DFT results

r2SCAN run on TaNb2C2 (space group R-3m, #166) finished: colour CIELAB (L*) = 78, colour CIELAB (a*) = -1, colour CIELAB (b*) = 4, colour CIELAB (C*) = 4
r2SCAN run on Ca3Pd2Ge3 (space group Cmcm) finished: colour CIELAB (L*) = 72, colour CIELAB (a*) = 2, colour CIELAB (b*) = -4, colour CIELAB (C*) = 5
r2SCAN run on TiNbMoMn (space group F-43m, #216) finished: colour CIELAB (L*) = 82, colour CIELAB (a*) = 1, colour CIELAB (b*) = 8, colour CIELAB (C*) = 8
r2SCAN run on Sm3Pt7Sb4 (space group C2/m, #12) finished: colour CIELAB (L*) = 75, colour CIELAB (a*) = 1, colour CIELAB (b*) = -1, colour CIELAB (C*) = 2